Calculated properties

formula  space group  case  functional  remark  result
ZnIrCo6Mg3P6(0001)  R-3m, No. 166  -  DFT-r2SCAN  on (0001), C next to Ir, O to Ir and Mg  r2SCAN activation energy for CO2 dissociation from the gas phase 0.28 eV; DFT-r2SCAN reaction barrier for CO2 dissociation from the adsorbed molecular precursor 1.15 eV; CO2 dissociation TS energy (r2SCAN) 0.28 eV; adsorption energy ΔE_ads of CO2 dissociated into neighboring fragments, calculated with r2SCAN -0.11 eV
AlPt2Li(110)  Fm-3m, No. 225  -  DFT-r2SCAN  on (110), with the saddle 0.11 eV below the gas  r2SCAN activation energy for CO2 dissociation from the gas phase 0.00 eV
Sn3Ni5Li(10-10)  P63/mcm, No. 193  -  DFT-r2SCAN  on the LiNiSn side of (10−10), with the saddle 0.86 eV below the gas  r2SCAN activation energy for CO2 dissociation from the gas phase 0.00 eV
Cu3Li(0001)  P63/mmc, No. 194  -  DFT-r2SCAN  on the second side of (0001), C next to Cu, O to Cu and Li  r2SCAN activation energy for CO2 dissociation from the gas phase 0.28 eV; CO2 dissociation TS energy (r2SCAN) 0.28 eV; adsorption energy ΔE_ads of CO2 dissociated into neighboring fragments, calculated with r2SCAN 0.19 eV
Pt2GaAl  P21  (100) surface  DFT-r2SCAN  on (100), C next to Pt, O to Al  r2SCAN activation energy for CO2 dissociation from the gas phase 0.97 eV; DFT-r2SCAN reaction barrier for CO2 dissociation from the adsorbed molecular precursor 1.10 eV; CO2 dissociation TS energy (r2SCAN) 0.97 eV
Rh3In5AlTe  Fmm2  (100) surface  DFT-r2SCAN  on (100), C nearest to Rh, O to Al  r2SCAN activation energy for CO2 dissociation from the gas phase 0.03 eV
InHg5Ca2(001)  Pmmn, No. 59  -  DFT-r2SCAN  on (001), next to Ca  r2SCAN activation energy for CO2 dissociation from the gas phase 0.79 eV; DFT-r2SCAN reaction barrier for CO2 dissociation from the adsorbed molecular precursor 1.39 eV; CO2 dissociation TS energy (r2SCAN) 0.79 eV; adsorption energy ΔE_ads of CO2 dissociated into neighboring fragments, calculated with r2SCAN 0.65 eV
GaIn5Rh3Te(101)  Fmm2, No. 42  -  DFT-r2SCAN  on the In2Ga side of (101), C next to Rh, O to Ga and In  r2SCAN activation energy for CO2 dissociation from the gas phase 0.43 eV; DFT-r2SCAN reaction barrier for CO2 dissociation from the adsorbed molecular precursor 0.66 eV; CO2 dissociation TS energy (r2SCAN) 0.43 eV
Ni3ZnN  Pm-3m  (100) surface  DFT-r2SCAN  on the NiZn side of (100), with the saddle 0.29 eV below the gas  r2SCAN activation energy for CO2 dissociation from the gas phase 0.00 eV
MgCrPt2  P4/mmm  (111) surface  DFT-r2SCAN  on (111), with the saddle 0.39 eV below the gas  r2SCAN activation energy for CO2 dissociation from the gas phase 0.00 eV
Sn5In36CuNi17Na(010)  P1, No. 1  -  DFT-r2SCAN  on the NaIn2Sn side of (010), C next to Ni, O to In, Na and Sn  r2SCAN activation energy for CO2 dissociation from the gas phase 0.43 eV